DFT results

Task: estimate the r2SCAN result for TlAgF4 in R-3m.
Answer: formation energy -1.7 eV/atom

Task: estimate the r2SCAN+rVV10 result for Bi2PdHfO6 in P21/c.
Answer: formation energy -1.9 eV/atom

Task: estimate the r2SCAN+D4 result for tetragonal sulfur in #142.
Answer: formation energy 0.1 eV/atom
Experiment gives S (monoclinic, P21/c) a formation enthalpy of 0.3 kJ/mol (relative to orthorhombic S).

Task: estimate the r2SCAN result for orthorhombic TiMoMnRu$_{3}$Ga$_{2}$ in #67.
Answer: formation energy -0.4 eV/atom